formula, space group, system, functional, result
CuCsSe, P6_3/mmc, -, DFT-PBEsol, me* 0.08 m_e
Ga2Se2Te, I4_1md, +1% biaxial (100) strain at constant perpendicular cell length, DFT-PBEsol, computed smallest valence-to-conduction band gap at the same k-point 1.649 eV